Computed values

With DFT (r2SCAN), we obtain for Li3MgCd2P3 [I-4m2] a crystal density of 3.62 g/cm^3, an energy relative to the most stable decomposition products of 1 meV/atom and a cohesion energy of 2.76 eV/atom.

Calculations on BaAg2GeS4 [I-42m] with PBEsol, fully quasi-harmonic yield a direction-averaged CLTE (PBEsol, full QHA, T = 300 K) of 12.4 10⁻⁶/K.